DFT results

crystal	case	functional	remark	result
otherwise clean InP(110) surface	reaction C(CH3)3* → H* + CH2C(CH3)2(g) (β-hydride elimination; the group's β H atom goes to a surface P atom that is bonded to its site) at two bonded surface atoms (In-C(CH3)3 and bare P), 1.47 nm² cell	HSE06-D3(BJ)//r2SCAN+rVV10	not checked against measurements	reaction energy with products at infinite separation 1.14 eV
clean InAs(111)B-2×2	reaction In(CH3)3(g) → In(CH3)2* + CH3* (dissociative adsorption) at two atoms of one trimer (bare As and bare As), 1.92 nm² cell	r2SCAN+rVV10	not checked against measurements; other bonds change too	reaction energy ΔE, separated reactants → product -0.51 eV
decomposition of adsorbed CH₂NH₂ to adsorbed CH₂ and adsorbed NH₂ on the Pt(111) surface	-	r2SCAN+rVV10//rev-vdW-DF2	not checked against measurements	reaction energy with each species adsorbed separately 0.47 eV
Ge(100)-(2×1):H with one H per dimer atom	etch step (*Ge)GeCl3 → *GeCl + GeCl2(g) (GeCl2 leaving; once the site has reacted with 2 HCl), 1.28 nm² cell	r2SCAN+rVV10	this method missed its lab check on desorption; may include the relief of strain in an etched pit	reaction energy ΔE with the products at infinite separation 1.16 eV; desorption energy E_des of the volatile product 0.64 eV
surface reaction AlH₂F_ads → AlH₂_ads + F_ads on RuAl(110), Al/Ru termination	-	r2SCAN+rVV10//rev-vdW-DF2	this method puts whole depositions too far uphill; the slab's lower magnetic state isn't used	reaction energy with each species adsorbed separately 1.71 eV
reaction Sc(Me-amd)Cp2* → Sc(CH3NC(CH3)NCH2)Cp2* + H* on Sc/Si-terminated ScSi(010) (axes c < a < b)	Me-amd: N,N'-dimethylacetamidinate	RPBE//rev-vdW-DF2	this method puts whole depositions too far uphill; an adsorbate's ring lies on the surface, and has nearly left its metal	reaction energy with each species adsorbed separately -0.18 eV
reaction tmm* → CH2C(CH)CH2* + H* on Al-terminated Ni2Al3(10-11)	tmm: trimethylenemethane	rev-vdW-DF2	not checked against measurements	reaction energy with each species adsorbed separately 0.32 eV
fluorinated monoclinic HfO2(-111), with 18.3 F per nm²	ligand transfer F* + Al(CH3)3 → CH3* + AlF(CH3)2, which hands CH3 to a top Hf atom (originally bonded to 5 F and 3 O; already with 1 CH3 in place of as many F), 1.31 nm² cell	HSE06-D3(BJ)//r2SCAN+rVV10	not checked against measurements; a surface atom is also pulled from its site; the starting surface has a lower form; the surface is metastable, as it has a lower form	reaction energy to the adsorbed products, referenced to the separated reactants, excluding desorption -1.73 eV
the reaction CH3OH* → CH3O* + H* on Ru(10-15) precovered with 5.9 C2H5 per nm²	1.35 nm² cell	optB88-vdW//rev-vdW-DF2	not checked against measurements; the layer rearranges into a higher form than its reference, and a lower one may exist; the layer rearranges into a lower form than its reference; the layer has a lower arrangement that the search missed; the search may have missed a lower arrangement of the layer	reaction energy with each species adsorbed separately -0.41 eV
HCOOH* → COOH* + H* on Mo(321) precovered with 2.7 CH₂CHCH₂/nm²	1.11 nm² cell	r2SCAN+rVV10//rev-vdW-DF2	not checked against measurements	reaction energy with each species adsorbed separately -0.57 eV
amorphous phase of La₂Si₂O₇	reaction Si-O + H2S → Si-SH + H-O of one molecule with one Si-O bond, at one 1.65 Å bond picked for a low transition state, with the attacked Si bonded to 4 O, and the leaving O to 1 Si and 2 La at angles of 96° and 108° to the bond	r2SCAN+rVV10	this method missed its lab check on reaction energies; a learned potential made the glass; other bonds change too; the search is unsure in glasses with a metal; the molecule falls apart with no barrier; the attacked bond doesn't fully break	ΔE_rxn (vs. free molecule + empty glass, negative = favourable) 0.83 eV
step in which adsorbed CHCHCHCCH and adsorbed O react to give adsorbed CHCCHCHC and adsorbed OH on Cu(111)	-	optB88-vdW//rev-vdW-DF2	not checked against measurements	reaction energy with each species adsorbed separately -0.07 eV